* a-InGaZnO4 obtained at a quenching rate of 270 K ps⁻¹, Zn atom (neighbours O at 1.88, 1.90 and 1.95 Å; nearest metal Zn at 3.07 Å; 2.02 Å from the defect) at an O vacancy (charge +1; the missing O was bonded to 1 Ga and 2 Zn; nearest metals Ga at 1.6 Å, Zn at 2.0 Å, Zn at 2.4 Å, Ga at 2.7 Å and Ga at 2.7 Å): HSE06 on r2SCAN geometries (remark: not checked against measurements; a learned potential made the glass; the isotropic part lacks core polarization; this form is never the stable one in HSE06) isotropic ⁶⁷Zn hyperfine coupling 12.2 MHz, principal ⁶⁷Zn hyperfine value (smallest in size) 7.7 MHz, principal ⁶⁷Zn hyperfine value (middle in size) 9.2 MHz, principal ⁶⁷Zn hyperfine value (largest in size) 19.7 MHz